Simulation summary

Ru3PtGeSi3 (P4mm) by PBEsol -> formation energy -0.48 eV/atom
Co₂Ni₄AlGe₅ (I4/mmm) by r2SCAN+rVV10 -> formation energy -0.08 eV/atom
Nb₃Pt₄ (I4/mmm) by PBEsol -> formation energy -0.60 eV/atom
KNaH4N2 (Pm) by PET-OMAD-S (machine-learned potential) -> formation energy -0.39 eV/atom
CdZn₆S₇ (R3m) by mBEEF (remark: doubtful: it includes the strain energy of another functional's geometry) -> formation energy -0.85 eV/atom
LaMgAuAg (R3m) by PBEsol -> formation energy -0.51 eV/atom
CdZn₃Te₂Se₂ (Pmm2) by HSE06 -> formation energy -0.70 eV/atom
MgZn3SeSTe2 (Pm) by PBEsol -> formation energy -0.64 eV/atom